{"formula": "ZrSbSe", "sg": "Immm", "xc": "MACE-MPA-0 (machine-learned potential)", "lowest optical phonon at the zone centre (negative if imaginary) [cm⁻¹]": 70.37}
{"formula": "ordered InZr₀.₅Ti₀.₅", "sg": "P4mm", "xc": "hybrid DFT (HSE06)", "lowest optical phonon at the zone centre (negative if imaginary) [cm⁻¹]": 35.88}
{"formula": "Mg6Tl2N", "sg": "Fm-3m", "xc": "PET-OMAD-S (machine-learned potential)", "lowest optical phonon at the zone centre (negative if imaginary) [cm⁻¹]": 61.32}
{"formula": "ZnAt₂", "sg": "P3̄m1", "xc": "HSE06+D3", "lowest optical phonon at the zone centre (negative if imaginary) [cm⁻¹]": 34.73}
{"formula": "intermetallic VPt₂Ag", "sg": "P4/mmm", "xc": "optPBE-vdW", "lowest optical phonon at the zone centre (negative if imaginary) [cm⁻¹]": 78.76}
{"formula": "MgRhZn", "sg": "Amm2", "case": "+2% biaxial strain in the (100) plane", "xc": "DFT (r2SCAN)", "lowest optical phonon at the zone centre (negative if imaginary) [cm⁻¹]": 83.86}
{"formula": "vanadium gallium fluoride (VGaF₆)", "sg": "R3̄", "xc": "DFT (PBEsol)", "lowest optical phonon at the zone centre (negative if imaginary) [cm⁻¹]": 120.7}
{"formula": "strontium manganese antimonide (SrMn₂Sb₂)", "sg": "P3̄m1", "xc": "DFT (PBEsol)", "remark": "not the ground state", "lowest optical phonon at the zone centre (negative if imaginary) [cm⁻¹]": 30.87}
{"formula": "1T-ZrTe₂", "sg": "P3̄m1", "case": "+4.5% [11̄00] uniaxial strain", "xc": "rVV10", "lowest optical phonon at the zone centre (negative if imaginary) [cm⁻¹]": 94.51}
{"formula": "CaAg2In", "sg": "Fm-3m", "case": "at 4.5 GPa", "xc": "DFT (LDA)", "lowest optical phonon at the zone centre (negative if imaginary) [cm⁻¹]": 95.40}
{"formula": "barium bismuth sulfide (BaBiS₃)", "sg": "Imma", "xc": "hybrid DFT (HSE06)", "lowest optical phonon at the zone centre (negative if imaginary) [cm⁻¹]": -50.07}
{"formula": "Ca3ZnAl3Sn2", "sg": "P-62m", "xc": "DFT (PBEsol)", "lowest optical phonon at the zone centre (negative if imaginary) [cm⁻¹]": 88.27, "resistivity from phonons at 300 K (in the basal plane) [μΩ cm]": 40.08, "resistivity from phonons at 300 K (along c) [μΩ cm]": 40.28, "electron-phonon coupling constant λ": 0.491, "electrons' mean free path at 300 K [nm]": 6.084}